Calculated properties

* BaSrZn (No. 216): MS-B86bl DOS within ~0.2 eV of E_F 1.525 states/eV per atom, mean magnitude of the group velocity on the Fermi surface 2.725 10⁵ m/s
* FePtCu2 (No. 99), using the FeNiCu2 cell parameters: r2SCAN DOS within ~0.2 eV of E_F 0.505 states/eV per atom, mean magnitude of the group velocity on the Fermi surface 5.528 10⁵ m/s, spin polarization near the Fermi level -36.13 %, maximum atom-resolved spin moment 2.925 μB
* BaAuSi (Pmma): r2SCAN (remark: doubtful) DOS within ~0.2 eV of E_F 0.357 states/eV per atom
* Zn3N2 (No. 164): r2SCAN DOS within ~0.2 eV of E_F 0.028 states/eV per atom
* TiCo2P2 (No. 164): AM05 DOS within ~0.2 eV of E_F 0.732 states/eV per atom
* delta-AuSn (P63/mmc), +2.4% biaxial strain in the (0001) plane, other dimensions held: r2SCAN DOS within ~0.2 eV of E_F 0.329 states/eV per atom, mean magnitude of the group velocity on the Fermi surface 11.84 10⁵ m/s, half-trace of the in-plane stress tensor (compression negative) 3.987 GPa
* infinite-layer SrCuO2 (P4/mmm): PBEsol DOS within ~0.2 eV of E_F 0.179 states/eV per atom, mean magnitude of the group velocity on the Fermi surface 6.707 10⁵ m/s, isotropically averaged Drude plasma energy 4.126 eV, in-plane Drude plasma frequency 5.045 eV, mean ρ_0 × λ over crystal directions 20.19 10⁻¹⁶ Ω m², in-plane ρλ product 13.50 10⁻¹⁶ Ω m²
* BaAl2Si2 (No. 164): SCAN+rVV10 DOS within ~0.2 eV of E_F 0.117 states/eV per atom
* Sn3Si7 (No. 119), uniaxial strain ε = -3% along [110]: vdW-DF-cx (remark: doubtful: the average over energy may be far from the value at the Fermi level itself, and can even change the other way) DOS within ~0.2 eV of E_F 0.154 states/eV per atom
* MnIrCo4 (No. 216): vdW-DF-cx DOS within ~0.2 eV of E_F 0.950 states/eV per atom, spin polarization near the Fermi level -59.16 %, maximum atom-resolved spin moment 3.330 μB
* L11 PtCu, under biaxial strain of +1.5% in the (11-20) plane: HSE06 DOS within ~0.2 eV of E_F 0.306 states/eV per atom, mean magnitude of the group velocity on the Fermi surface 10.55 10⁵ m/s, strain energy 7.131 meV atom⁻¹, half-trace of the in-plane stress tensor (compression negative) 5.448 GPa
* Cu3BiS4 (I-42m): r²SCAN+SOC DOS within ~0.2 eV of E_F 0.609 states/eV per atom
* PdNi2Al (P4/mmm), at 7.5 GPa: LDA (VWN) DOS within ~0.2 eV of E_F 1.019 states/eV per atom, mean magnitude of the group velocity on the Fermi surface 2.458 10⁵ m/s, spin polarization near the Fermi level -19.00 %, maximum atom-resolved spin moment 0.197 μB
* MgHg3S2Se2 (No. 166): r2SCAN DOS within ~0.2 eV of E_F 0.383 states/eV per atom
* Ag2B (No. 58): HSE06 (remark: doubtful: it relaxed to a cell whose proportions differ from the given one's by over 8%) DOS within ~0.2 eV of E_F 0.307 states/eV per atom
* Al2RuPd (No. 225), using the Hf2RuPd cell parameters: r2SCAN DOS within ~0.2 eV of E_F 0.499 states/eV per atom